Relaxed structures from a DFT study of O on As's site at the B core of the 30° Shockley partial in BAs (F-43m)

They can include metastable forms and reference structures, such as a clean host or a free molecule. Learned potentials proposed many of the starting structures, and made any amorphous part.

The defect in the perfect supercell (As287B288O, charge -1), relaxed in r2SCAN:
576
Lattice="17.5808 -16.5754 0 17.5808 16.5754 0 0 0 13.5337" pbc="T T T"
As 13.669 -11.752 0
As 19.532 -11.742 -0.001
B 15.622 -11.056 0
B 21.487 -11.045 -0.001
As 9.767 -8.982 0.002
As 15.626 -8.982 0
As 21.493 -8.972 -0.001
B 11.72 -8.29 0.001
B 17.58 -8.289 0.001
B 23.447 -8.271 0
As 11.721 -6.217 0.001
As 17.583 -6.216 0.002
As 23.457 -6.2 0.002
B 7.813 -5.525 -0.001
B 13.674 -5.525 0.001
B 19.537 -5.525 0.003
B 25.406 -5.488 -0.001
As 7.812 -3.452 -0.001
As 13.675 -3.452 0.001
As 19.539 -3.453 0.006
As 25.414 -3.424 0.041
B 9.766 -2.76 0
B 15.628 -2.762 0.003
B 21.493 -2.764 0.011
As 9.766 -0.687 -0.001
As 15.628 -0.689 0.001
As 21.493 -0.693 0.008
As 27.327 -0.721 0.041
B 11.72 0.005 -0.001
B 17.583 0 0.004
B 23.446 -0.004 0.012
B 29.27 -0.025 -0.001
As 29.292 2.049 0.001
As 17.583 2.072 0.001
As 23.445 2.067 0.008
B 31.241 2.749 -0.001
B 19.537 2.761 0.003
B 25.398 2.757 0.011
As 19.536 4.833 0
As 25.396 4.828 0.005
B 21.49 5.523 0.002
B 27.348 5.521 0.003
As 21.489 7.595 -0.001
B 23.442 8.286 0.001
B 27.268 -2.708 0.135
B 16.596 -13.818 1.69
As 16.601 -11.745 1.691
As 22.464 -11.736 1.69
B 12.695 -11.054 1.692
B 18.555 -11.051 1.691
As 12.697 -8.982 1.692
As 18.558 -8.979 1.692
As 24.421 -8.967 1.69
B 8.791 -8.289 1.693
B 14.65 -8.289 1.692
B 20.512 -8.285 1.692
B 26.373 -8.269 1.686
As 8.791 -6.216 1.692
As 14.652 -6.216 1.693
As 20.515 -6.213 1.695
As 26.376 -6.198 1.685
B 10.744 -5.525 1.692
B 16.605 -5.525 1.694
B 22.467 -5.519 1.696
B 28.322 -5.489 1.674
As 4.88 -3.453 1.687
As 10.743 -3.452 1.692
As 16.606 -3.453 1.695
As 22.453 -3.449 1.715
As 28.284 -3.425 1.689
B 6.834 -2.76 1.689
B 12.697 -2.76 1.693
B 18.56 -2.763 1.698
B 24.396 -2.764 1.714
B 30.244 -2.773 1.674
As 0.963 -0.694 1.684
As 6.835 -0.687 1.689
As 12.697 -0.687 1.692
As 18.56 -0.691 1.696
As 24.419 -0.692 1.709
As 30.262 -0.702 1.685
B 2.921 -0.001 1.687
B 8.789 0.006 1.69
B 14.651 0.003 1.692
B 20.514 -0.002 1.699
B 26.365 0.019 1.713
B 32.215 -0.009 1.686
As 2.925 2.072 1.689
As 8.79 2.08 1.689
As 14.651 2.076 1.689
As 20.514 2.07 1.697
As 26.363 2.08 1.714
As 32.223 2.063 1.689
B 4.88 2.766 1.689
B 10.743 2.774 1.688
B 16.606 2.763 1.691
B 22.468 2.76 1.699
B 28.32 2.756 1.695
As 10.743 4.849 1.684
As 16.605 4.836 1.687
As 22.467 4.832 1.695
As 28.324 4.828 1.694
B 6.837 5.535 1.689
B 18.559 5.524 1.69
B 24.42 5.522 1.697
B 12.692 5.551 1.675
As 12.687 7.636 1.664
As 18.558 7.596 1.686
As 24.419 7.594 1.693
B 14.649 8.296 1.679
B 20.512 8.287 1.689
As 14.644 10.365 1.675
As 20.51 10.359 1.686
B 16.596 11.05 1.679
B 22.464 11.05 1.689
As 16.565 13.119 1.664
B 18.532 13.81 1.675
As 17.575 -14.506 3.381
B 19.529 -13.813 3.381
As 13.672 -11.745 3.384
As 19.533 -11.741 3.382
B 15.625 -11.052 3.383
B 21.486 -11.048 3.383
As 9.768 -8.981 3.386
As 15.628 -8.98 3.384
As 21.489 -8.976 3.384
B 11.721 -8.289 3.385
B 17.581 -8.288 3.385
B 23.442 -8.282 3.383
As 11.721 -6.216 3.384
As 17.583 -6.215 3.386
As 23.445 -6.211 3.386
B 7.814 -5.525 3.383
B 13.674 -5.525 3.385
B 19.536 -5.524 3.388
B 25.397 -5.519 3.384
As 7.812 -3.452 3.382
As 13.675 -3.452 3.385
As 19.531 -3.452 3.397
As 31.24 -3.454 3.358
As 25.395 -3.448 3.397
B 3.898 -2.762 3.375
B 9.765 -2.76 3.383
B 15.629 -2.762 3.388
B 21.478 -2.764 3.402
B 27.352 -2.766 3.413
As 3.901 -0.69 3.378
As 9.765 -0.687 3.382
As 15.629 -0.689 3.385
As 21.488 -0.692 3.395
As 27.343 -0.694 3.397
As 33.199 -0.695 3.375
B 5.856 0.002 3.38
B 11.719 0.005 3.382
B 17.584 -0.001 3.388
B 23.442 -0.001 3.396
B 29.297 -0.006 3.384
B 35.153 -0.003 3.378
As 5.857 2.075 3.381
As 11.719 2.079 3.38
As 17.583 2.071 3.385
As 23.442 2.071 3.395
As 29.298 2.065 3.385
B 7.811 2.768 3.381
B 13.672 2.771 3.377
B 19.538 2.76 3.388
B 25.392 2.771 3.402
B 31.25 2.758 3.383
As 7.813 4.841 3.38
As 13.671 4.847 3.371
As 19.536 4.832 3.384
As 25.393 4.836 3.396
B 9.767 5.535 3.378
B 15.628 5.528 3.377
B 21.49 5.522 3.387
B 27.348 5.522 3.388
As 9.768 7.608 3.376
As 15.626 7.599 3.37
As 21.489 7.595 3.382
B 11.72 8.302 3.369
B 17.58 8.288 3.375
B 23.443 8.286 3.385
As 11.716 10.373 3.358
As 17.578 10.361 3.37
As 23.441 10.358 3.382
B 19.532 11.05 3.375
B 13.672 11.052 3.368
As 19.522 13.122 3.369
B 15.613 13.808 3.369
B 16.6 -13.815 5.074
As 16.603 -11.743 5.075
As 22.464 -11.738 5.074
B 12.697 -11.053 5.077
B 18.556 -11.05 5.075
As 12.697 -8.981 5.077
As 18.559 -8.978 5.076
As 24.42 -8.973 5.074
B 8.791 -8.289 5.078
B 14.651 -8.289 5.077
B 20.512 -8.286 5.077
As 8.79 -6.216 5.076
As 14.652 -6.216 5.077
As 20.515 -6.214 5.08
As 26.375 -6.212 5.072
B 10.743 -5.525 5.076
B 16.605 -5.525 5.079
B 22.469 -5.524 5.081
B 28.329 -5.523 5.06
As 4.878 -3.453 5.07
As 10.743 -3.452 5.075
As 16.605 -3.452 5.083
As 22.47 -3.453 5.09
As 28.325 -3.454 5.095
B 6.832 -2.761 5.072
B 12.696 -2.76 5.076
B 18.559 -2.763 5.088
B 24.424 -2.766 5.095
B 30.278 -2.768 5.06
As 0.972 -0.692 5.069
As 6.833 -0.688 5.073
As 12.696 -0.687 5.075
As 18.56 -0.691 5.083
As 24.422 -0.694 5.089
As 30.276 -0.696 5.071
B 2.925 0 5.071
B 8.787 0.004 5.074
B 14.65 0.004 5.075
B 20.515 -0.003 5.087
B 26.377 -0.005 5.095
B 32.228 -0.005 5.071
As 2.927 2.072 5.073
As 8.788 2.076 5.073
As 14.649 2.078 5.072
As 20.514 2.069 5.083
As 26.372 2.066 5.09
As 32.228 2.067 5.074
B 4.881 2.765 5.074
B 10.742 2.768 5.072
B 16.605 2.763 5.074
B 22.468 2.759 5.087
B 28.325 2.757 5.081
As 10.743 4.841 5.069
As 16.605 4.834 5.069
As 22.467 4.831 5.082
As 28.325 4.829 5.079
B 6.837 5.53 5.073
B 12.698 5.53 5.065
B 18.559 5.524 5.073
B 24.42 5.523 5.087
As 12.699 7.6 5.058
As 18.559 7.596 5.068
As 24.418 7.595 5.081
B 8.793 8.293 5.071
B 14.653 8.287 5.062
B 20.512 8.287 5.072
As 14.653 10.358 5.055
As 20.511 10.36 5.068
B 16.606 11.048 5.062
B 22.464 11.05 5.072
As 16.603 13.12 5.057
B 18.554 13.811 5.065
As 31.266 -3.459 6.737
As 11.729 10.351 6.737
B 13.682 11.044 6.745
B 15.632 13.808 6.75
As 17.578 -14.506 6.765
B 19.531 -13.813 6.766
As 13.673 -11.746 6.768
As 19.534 -11.741 6.767
B 15.626 -11.053 6.768
B 21.487 -11.048 6.767
As 9.767 -8.983 6.77
As 15.628 -8.98 6.768
As 21.49 -8.976 6.768
B 11.72 -8.29 6.769
B 17.582 -8.287 6.769
B 23.444 -8.284 6.768
As 11.72 -6.217 6.768
As 17.584 -6.215 6.771
As 23.448 -6.213 6.772
B 7.813 -5.524 6.767
B 13.674 -5.525 6.769
B 19.539 -5.525 6.773
B 25.403 -5.525 6.77
As 7.81 -3.452 6.765
As 13.673 -3.452 6.769
As 19.547 -3.453 6.781
As 25.409 -3.455 6.788
B 3.903 -2.762 6.763
B 9.764 -2.76 6.766
B 15.626 -2.761 6.772
B 21.509 -2.765 6.79
B 27.36 -2.772 6.795
As 3.902 -0.69 6.764
As 9.765 -0.687 6.766
As 15.627 -0.688 6.769
As 21.498 -0.694 6.781
As 27.354 -0.705 6.788
As 33.206 -0.695 6.761
B 5.856 0.002 6.765
B 11.719 0.004 6.767
B 17.582 0 6.772
B 23.454 -0.01 6.787
B 29.304 -0.009 6.769
As 5.858 2.075 6.766
As 11.719 2.078 6.765
As 17.582 2.072 6.769
As 23.448 2.063 6.781
As 29.301 2.063 6.771
B 25.404 2.742 6.79
B 7.812 2.767 6.765
B 13.673 2.767 6.764
B 19.536 2.761 6.772
B 31.253 2.757 6.768
As 7.814 4.84 6.765
As 13.674 4.839 6.76
As 19.535 4.833 6.767
As 25.399 4.822 6.78
B 9.768 5.53 6.763
B 15.63 5.524 6.76
B 21.489 5.524 6.771
B 27.349 5.519 6.773
As 9.77 7.601 6.761
As 15.631 7.593 6.754
As 21.488 7.596 6.766
B 11.727 8.285 6.75
B 17.584 8.286 6.759
B 23.442 8.288 6.769
As 17.586 10.358 6.753
As 23.44 10.36 6.766
B 19.537 11.049 6.759
As 19.53 13.121 6.759
B 17.577 16.573 6.762
B 28.348 -5.538 8.422
B 30.298 -2.78 8.421
As 12.701 7.604 8.447
B 14.658 8.282 8.442
As 14.667 10.349 8.431
B 16.612 11.045 8.442
As 16.599 13.117 8.446
B 16.599 -13.817 8.458
As 16.603 -11.744 8.459
As 22.465 -11.737 8.459
B 12.696 -11.057 8.461
B 18.556 -11.05 8.459
As 12.697 -8.983 8.46
As 18.56 -8.978 8.461
As 24.423 -8.971 8.459
B 8.791 -8.289 8.461
B 14.65 -8.29 8.46
B 20.515 -8.285 8.461
As 8.79 -6.216 8.459
As 14.651 -6.217 8.46
As 20.519 -6.213 8.464
As 26.383 -6.211 8.457
B 10.743 -5.525 8.459
B 16.605 -5.525 8.462
B 22.475 -5.524 8.468
As 4.88 -3.452 8.456
As 10.742 -3.452 8.459
As 16.607 -3.452 8.463
As 22.502 -3.455 8.49
As 28.359 -3.477 8.462
B 6.834 -2.76 8.458
B 12.695 -2.76 8.46
B 18.563 -2.764 8.467
B 24.484 -2.77 8.509
As 0.969 -0.694 8.456
As 6.834 -0.687 8.457
As 12.696 -0.687 8.459
As 18.561 -0.691 8.464
As 24.438 -0.705 8.484
As 30.278 -0.704 8.457
B 26.4 -0.06 8.509
B 2.924 0 8.457
B 8.788 0.005 8.458
B 14.65 0.003 8.46
B 20.517 -0.003 8.469
B 32.227 -0.009 8.454
As 26.385 2.036 8.489
As 2.926 2.072 8.458
As 8.789 2.078 8.458
As 14.65 2.076 8.458
As 20.515 2.069 8.465
As 32.228 2.064 8.459
B 4.881 2.766 8.458
B 10.743 2.77 8.458
B 16.605 2.763 8.459
B 22.469 2.757 8.469
B 28.327 2.75 8.468
As 10.744 4.844 8.456
As 16.605 4.835 8.455
As 22.467 4.83 8.463
As 28.324 4.825 8.464
B 6.838 5.532 8.458
B 12.698 5.532 8.453
B 18.559 5.524 8.458
B 24.421 5.52 8.466
As 18.559 7.596 8.453
As 24.419 7.594 8.461
B 8.796 8.295 8.454
B 20.512 8.287 8.457
As 20.511 10.36 8.454
B 22.463 11.051 8.457
B 18.552 13.81 8.452
As 17.572 -14.51 10.15
As 7.811 -3.452 10.149
As 31.244 -3.479 10.112
B 3.901 -2.761 10.148
As 3.902 -0.689 10.149
As 9.765 -0.687 10.15
As 33.191 -0.706 10.147
B 5.857 0.004 10.149
B 35.148 -0.007 10.149
As 5.859 2.078 10.15
As 11.719 2.078 10.149
B 13.673 2.769 10.149
As 7.817 4.847 10.15
As 13.673 4.843 10.146
B 9.769 5.542 10.149
B 15.629 5.527 10.146
As 9.775 7.619 10.148
As 15.629 7.598 10.141
As 21.489 7.596 10.149
B 11.725 8.305 10.14
B 17.582 8.287 10.144
As 11.742 10.379 10.112
As 17.581 10.359 10.141
As 23.441 10.359 10.149
B 13.695 11.035 10.107
B 19.533 11.05 10.145
As 19.527 13.121 10.146
B 15.614 13.803 10.139
B 19.528 -13.814 10.15
As 13.671 -11.751 10.153
As 19.533 -11.741 10.151
B 15.623 -11.056 10.151
B 21.488 -11.046 10.151
As 9.767 -8.982 10.152
As 15.627 -8.982 10.152
As 21.493 -8.973 10.153
B 11.72 -8.29 10.152
B 17.581 -8.289 10.152
B 23.448 -8.277 10.152
As 11.72 -6.217 10.151
As 17.584 -6.216 10.153
As 23.454 -6.208 10.157
B 7.813 -5.525 10.15
B 13.674 -5.525 10.152
B 19.538 -5.525 10.155
B 25.405 -5.519 10.156
As 13.674 -3.452 10.152
As 19.544 -3.454 10.158
As 25.504 -3.466 10.227
B 9.765 -2.76 10.15
B 15.628 -2.762 10.153
B 21.501 -2.766 10.167
As 27.396 -0.79 10.227
As 15.628 -0.689 10.152
As 21.496 -0.694 10.161
B 11.719 0.005 10.15
B 17.583 0 10.154
B 23.452 -0.009 10.168
B 29.299 -0.013 10.156
As 17.582 2.072 10.152
As 23.447 2.064 10.161
As 29.298 2.055 10.157
B 7.813 2.772 10.15
B 19.537 2.761 10.154
B 25.402 2.75 10.166
B 31.247 2.75 10.151
As 19.536 4.833 10.15
As 25.398 4.824 10.157
B 21.49 5.523 10.153
B 27.349 5.52 10.155
B 23.442 8.287 10.151
B 27.577 -2.925 10.308
O 28.608 -3.653 11.373
B 28.402 -5.24 11.716
B 30.035 -2.931 11.716
B 16.583 -13.835 11.841
As 16.594 -11.755 11.842
As 22.472 -11.726 11.842
B 12.695 -11.056 11.843
B 18.551 -11.057 11.842
As 12.697 -8.983 11.843
As 18.557 -8.982 11.843
As 24.442 -8.937 11.841
B 8.791 -8.289 11.843
B 14.65 -8.29 11.843
B 20.512 -8.287 11.843
B 26.412 -8.216 11.838
As 8.79 -6.217 11.842
As 14.651 -6.217 11.843
As 20.516 -6.214 11.846
As 26.438 -6.1 11.835
B 10.744 -5.525 11.842
B 16.605 -5.525 11.844
B 22.471 -5.522 11.848
As 4.88 -3.452 11.839
As 10.743 -3.452 11.842
As 16.606 -3.453 11.845
B 6.834 -2.76 11.841
B 12.697 -2.76 11.843
B 18.561 -2.764 11.848
As 30.191 -0.793 11.835
As 0.968 -0.693 11.838
As 6.835 -0.687 11.841
As 12.697 -0.687 11.842
As 18.56 -0.691 11.846
B 32.178 -0.063 11.837
B 2.924 0.002 11.84
B 8.789 0.005 11.841
B 14.65 0.003 11.843
As 32.201 2.034 11.841
As 2.928 2.075 11.841
As 8.79 2.079 11.841
As 14.65 2.076 11.841
As 20.514 2.069 11.847
B 4.884 2.772 11.841
B 10.743 2.772 11.84
B 16.605 2.764 11.842
B 22.468 2.759 11.849
B 28.323 2.753 11.847
As 10.744 4.847 11.839
As 16.605 4.836 11.839
As 22.467 4.831 11.845
As 28.324 4.826 11.845
B 12.696 5.54 11.837
B 18.559 5.525 11.841
B 24.42 5.521 11.846
B 6.849 5.553 11.841
As 12.695 7.617 11.83
As 18.558 7.597 11.837
As 24.419 7.594 11.843
B 14.652 8.293 11.831
B 20.512 8.287 11.84
As 14.648 10.362 11.825
As 20.51 10.359 11.838
B 16.6 11.048 11.831
B 22.463 11.05 11.84
As 16.585 13.119 11.83
B 18.544 13.811 11.836
As 22.485 -3.452 11.855
B 24.445 -2.772 11.874
As 24.431 -0.701 11.858
B 20.515 -0.003 11.85
B 26.388 -0.024 11.874
As 26.376 2.05 11.855
As 17.57 -14.512 13.531
B 19.526 -13.815 13.531
As 31.141 -3.468 13.47
B 3.9 -2.762 13.53
As 3.902 -0.689 13.531
As 33.181 -0.706 13.523
B 5.857 0.005 13.532
B 35.142 -0.009 13.527
As 5.859 2.078 13.532
As 11.72 2.079 13.532
B 7.813 2.774 13.531
B 13.673 2.77 13.532
As 7.817 4.85 13.531
As 13.672 4.845 13.527
B 9.769 5.548 13.527
B 15.628 5.529 13.529
As 9.772 7.629 13.524
As 15.626 7.601 13.524
B 17.581 8.288 13.527
B 11.705 8.357 13.493
As 17.577 10.36 13.524
As 23.441 10.359 13.532
As 11.697 10.472 13.47
B 19.531 11.05 13.528
B 13.668 11.055 13.521
As 19.525 13.122 13.526
B 15.557 13.805 13.493
